Simulation summary

[PBEsol with the coupling to phonons] B2 MgAu (Pm-3m): Sommerfeld coefficient = 1.79 mJ/(mol K²)
[PBEsol with the coupling to phonons] NiAs-type titanium(II) sulfide: Sommerfeld coefficient = 5.43 mJ/(mol K²)
[PBEsol with the coupling to phonons] Ti2MoB2 (titanium molybdenum boride) (P4/mbm): Sommerfeld coefficient = 7.93 mJ/(mol K²)
[PBEsol with the coupling to phonons] La6YTh intermetallic (P4/mmm): Sommerfeld coefficient = 81.35 mJ/(mol K²)
[PBEsol with the coupling to phonons] RuCu2Be3 (P-3m1): Sommerfeld coefficient = 8.64 mJ/(mol K²)
[PBEsol with the coupling to phonons] Pd2GaSi (palladium gallium silicide) (Fm-3m): Sommerfeld coefficient = 5.31 mJ/(mol K²)
[PBEsol with the coupling to phonons] LiLu2S3 (lithium lutetium sulfide) (Immm): Sommerfeld coefficient = 4.45 mJ/(mol K²)
[PBEsol with the coupling to phonons] ThAgTl (P63mc): Sommerfeld coefficient = 4.75 mJ/(mol K²)